First-principles data

According to r2SCAN+rVV10, a surface Co atom (bonded to 9 Co, and to 2 C of the adsorbate; 0.2 Å above the adsorbate-free surface's top heavy atom) beside intact adsorbed acetylacetone (enol) on Co(0001) (clean surface) (coverage 1.19 per nm²) has a min. Co-Co bond distance of 2.43 angstrom, a longest Co–Co bond length of 2.54 angstrom, a distance from Co to the nearest C atom of the adsorbate of 2.03 angstrom and a largest Co(surface)–C(adsorbate) bond distance of 2.19 angstrom.